Simulation summary

Calculations on a surface Zn atom (bonded to 3 O, and to O of the adsorbate; 1.3 Å below the adsorbate-free surface's top heavy atom) beside adsorbed atomic O on hydroxylated (0001) surface of wurtzite ZnO with 5.6 bridging OH groups per nm² (at a coverage of 0.92/nm²) with r2SCAN ΔSCF on r2SCAN+rVV10 geometries (remark: the slab has an unscreened polarization field; the slab's own field lowers the top's lines by roughly 0.2 eV against the substrate's; its calibration, in a metal, may not carry over; a bond of the surface opens) yield a core-level Zn 2p3/2 binding energy (from the vacuum level of the adsorbate-free surface, calibrated to one measured line) of 1024.48 eV. With DD-r2SCAN, we obtain for Zn on Ti's site in rutile TiO2 in P42/mnm (net spin 1 μB at charge -1 and 0 μB at charge -2) (remark: one charge is never the lowest (negative U); depends on the cell's size; the host also self-traps holes; from an extrapolated curve; such barriers missed their lab check, and real ones can be far lower) a classical capture barrier from the configuration-coordinate curves (hole capture at charge -2) of 0.17 eV and a Marcus capture barrier (hole capture at charge -2) of 0.17 eV. Calculations on the complex formed by Si-site Hf and Si-site Hf in α-quartz SiO₂ in P3₂21 (charge -1, spin 1/2, about C1 symmetry, nucleus: Hf with 4 O at 1.93 to 1.96 Å, part of the defect, 3.04 Å from the atom with the most spin) with r2SCAN on HSE06 geometries yield a net spin on the atom (in its Voronoi cell) of 0.242 electrons. Calculations on a C atom (bonded to 2 H and C) of intact adsorbed C2H4 on fluorinated monoclinic HfO₂(001) surface with 7.6 bridging F atoms per nm² (at a coverage of 0.95/nm²) with r2SCAN ΔSCF on r2SCAN+rVV10 geometries (remark: its lab check passed, but had no case like this; one of several forms of this termination; the surface is metastable, as it has a lower form) yield a core-level C 1s binding energy (from the vacuum level of the adsorbate-free surface, calibrated to one measured line) of 290.71 eV. With r2SCAN+rVV10, we obtain for a neutral Sc atom on Al's site in H-covered AlN(000-1) (H on three top atoms in four, 1.00 nm² cell) (remark: charges from the smooth valence density) a Bader charge of the Sc atom (in the second atomic layer) of 1.88 e, a Bader charge of the Sc atom (in the fourth atomic layer) of 1.88 e and a Bader charge of the Sc atom (in the sixth atomic layer) of 1.87 e. Calculations on diffusion of the pair of substitutional P and a vacancy on Si sites along the Σ11 (113)[1-10] symmetric tilt grain boundary in fluorite NiSi2 with GGA-PBEsol (remark: not checked against measurements) yield a segregation energy from the same defect in bulk NiSi2 (negative if bound) of -0.85 eV. With r2SCAN+rVV10, we obtain for the band of the Si-H stretch of SiH bonded to three Si (2 modes per cell) beside the reacting site before the step BH3(g) → BH2* + H* (at two bonded surface atoms (bare Si and bare Si)) on otherwise H-passivated (110) surface of Si (cell area 1.3 nm²) a harmonic wavenumber of the band's lowest mode of 2132 cm-1 and a harmonic wavenumber of the band's highest mode of 2141 cm-1. Calculations on an O atom (neighbours Ga at 1.90 Å (which has 3 O), Ga at 1.95 Å (4 O), Zn at 1.99 Å (4 O), Zn at 2.15 Å (4 O); 1.58 Å from the defect) at an O vacancy (charge +1; the missing O was bonded to 2 Ga and 1 Zn; nearest metals Ga at 1.6 Å, Ga at 2.0 Å, Zn at 2.4 Å, Zn at 3.1 Å and Zn at 3.2 Å) in amorphous gallium-zinc oxide (1:1 Ga:Zn) with LAK on r2SCAN geometries (remark: a learned potential made the glass; this form is never the stable one in HSE06) yield a net s spin on the atom (in its PAW sphere) of 0.005 electrons and a net p spin on the atom (in its PAW sphere) of 0.052 electrons. Calculations on the reaction Ni(tmeda)Cl₂* + Zn* → Ni(tmeda)Cl* + ZnCl* on Ni(111) (tmeda: tetramethylethylenediamine) with harmonic transition-state theory on optB88-vdW//rev-vdW-DF2 (remark: the same calculation in rev-vdW-DF2 missed its lab check on barriers; only an estimate, as no saddle converged) yield a log10 of the forward rate constant in s⁻¹ (200 °C, per site at unit coverages) of 9.5, a log10 of the forward rate constant in s⁻¹ (300 °C, per site at unit coverages) of 9.9, a log10 of the forward rate constant in s⁻¹ (400 °C, per site at unit coverages) of 10.3 and a log10 of the backward rate constant in s⁻¹ (300 °C, per site at unit coverages) of 1.7. Calculations on an O atom (bonded to 3 In and 1 Zn; to 1 In and 3 Zn without the defect; 1.55 Å from the defect) at interstitial H (charge -1; as a hydroxyl; nearest metals Zn at 2.4 Å, Zn at 2.4 Å, Zn at 2.5 Å, In at 2.5 Å and In at 3.1 Å) in amorphous indium-zinc oxide (5:1 In:Zn) with r²SCAN (remark: not checked against measurements; a learned potential made the glass; metals trap two of the electrons, and in HSE06 such forms are almost never as stable as charge +1; includes a lasting rearrangement of the glass; without the cell's charged background, about 0.2 eV higher per unit of positive charge; with the core hole its sign may differ) yield an initial-state O 1s binding-energy shift (relative to its element's mean in the defect-free film) of -0.36 eV and an initial-state O 1s binding-energy shift (relative to the same atom without the defect) of -0.60 eV. With r2SCAN-D4//ωB97X-D3(BJ), we obtain for the gas-phase formation of HfH₂F₂ and HF from HfHF₃ and H₂ by protonolysis (remark: the same calculation in ωB97M-V missed its lab check on transition metals' reaction enthalpies) a reaction enthalpy at 298 K of 231.9 kJ/mol. Calculations on the complex formed by a C self-interstitial and a substitutional S impurity in cubic diamond (C) (charge +2, atom: C with 3 C at 1.31 to 1.50 Å and 1 S at 1.73 Å, part of the defect) with r2SCAN ΔSCF (remark: such values missed their lab check; one k-point can split like atoms by about 0.3 eV) yield a core-level C 1s binding-energy shift (relative to the perfect crystal) of 0.29 eV, an initial-state part of the C 1s shift (relative to the perfect crystal) of 0.48 eV and a final-state (screening) part of the C 1s shift (relative to the perfect crystal) of -0.19 eV. Calculations on an O atom (bonded to 2 In and 1 Ga at 1.86 to 2.14 Å) (the 2nd highest in coupling of 3 such) in amorphous In-Ga-Zn oxide (In:Ga:Zn = 2:3:1) (defect-free, quenched sample 3) with HSE06 on r2SCAN geometries (remark: such values missed their lab check; a learned potential made the glass) yield a quadrupole coupling C_Q of ¹⁷O of 4.66 MHz. With rev-vdW-DF2 on r2SCAN+rVV10 geometries, we obtain for the reaction Zr-O + NH3 → Zr-NH2 + H-O of one molecule with one Zr-O bond in a-ZrSiO4 (at one 2.24 Å bond picked as typical, with the attacked Zr bonded to 6 O, and the leaving O to 1 Si and 2 Zr at angles of 106° and 129° to the bond) (remark: barely checked against measurements; a learned potential made the glass; other bonds change too; probably about 0.2 eV too low, to judge by coupled cluster on molecules; the search is unsure in glasses with a metal; the attacked bond doesn't fully break) a transition-state energy (relative to the free gas and the empty glass) of 2.42 eV. With DD-r2SCAN, we obtain for Ga-site Pd in zinc blende GaAs in F4̄3m (net magnetization 3 μB (q = 0), 2 μB (q = -1)) (remark: the spin is unsure; such values missed their lab check) a vertical emission energy if radiative (electron capture at charge 0) of 0.62 eV, a vertical photoionization energy (electron release from charge -1) of 0.90 eV, a vertical emission energy if radiative (hole capture at charge -1) of 0.45 eV and a vertical photoionization energy (hole release from charge 0) of 0.73 eV. With RPBE//rev-vdW-DF2, we obtain for the reaction AlI3* → AlI2* + I* on Al-terminated θ-CuAl2(001) precovered with 2.2 Me-amd per nm² (1.83 nm² cell, Me-amd: N,N'-dimethylacetamidinate) (remark: the layer has a lower arrangement that the search missed; the layer rearranges into a higher form than its reference, and a lower one may exist; the clean surface's value is doubtful; the clean surface's cell may differ in width) an energy of the transition state less that on the clean surface, both relative to the gas of 1.02 eV.